Calculated properties

formula, symmetry, system, functional, remark, result
amorphous InGaZnO4 with 6.9 OH groups per square nanometer, -, "reaction O-H* + O-Ti(OiPr)3* → (O)2Ti(OiPr)2* + iPrOH (later ligand exchange; following O-H* + Ti(OiPr)4 → O-Ti(OiPr)3* + iPrOH; the grafted Ti is bonded to one O and one OH of the surface), in-plane supercell area 1.16 nm²", r2SCAN+rVV10, this method missed its lab check on barriers; a higher saddle may lie on the way; one patch of a glass that a learned potential made, "activation barrier 0.66 eV; reverse barrier (from the adsorbed products) 0.54 eV; overall barrier (largest rise from any state to a later one, desorption included) 1.09 eV"
SiO2 with an amorphous structure, -, "reaction Si-O + H2S → Si-SH + H-O of one molecule with one Si-O bond, single typical site: bond length 1.62 Å, Si under attack with 4 O neighbors, departing O with 2 Si neighbors and a bond angle of 142°", rev-vdW-DF2 on r2SCAN+rVV10 geometries, not checked against measurements; a learned potential made the glass, energy of the molecule beside the bond before it reacts (relative to the free gas and the empty glass) -0.25 eV
bare (0001)-oriented ruthenium surface, -, "C atom (bonded to 2 H, C and S) of intact adsorbed EtSH, coverage 0.99 × 10¹⁴ cm⁻²", RPBE ΔSCF on r2SCAN+rVV10 geometries, "its lab check passed, but had no case like this; at best metastable, as a reacted form is lower", "core-level C 1s binding energy (from the Fermi level, calibrated to one measured line) 284.99 eV"
first transition state in the aqueous cleavage of the Ga-As bond of Ga(OH)2(H2O)-AsH2 (a cluster model of GaAs) by acid hydrolysis with H3O⁺, -, "no further explicit waters, etchant at 1 mol/L, hydrolysis; at this point: H transfer", B3LYP-D4/C-PCM, -, Ga-As distance (bond to the leaving group) 2.426 Å; magnitude of the imaginary frequency 1037 cm-1
diamond cubic Si, Fd-3m, "N on Si's site next to N on Si's site, charge 0", r2SCAN, such values missed their lab check; one k-point can split like atoms by about 0.3 eV; the frozen core may make Si's shifts 10 to 20% too large, initial-state Si 2p binding-energy shift from the perfect crystal (mean over 6 atoms 2.7 Å from the defect's centre) 0.81 eV; initial-state Si 2p binding-energy shift from the perfect crystal (mean over 2 atoms 3.8 Å from the defect's centre) 0.11 eV; initial-state Si 2p binding-energy shift from the perfect crystal (mean over 6 atoms 4.9 Å from the defect's centre) -0.14 eV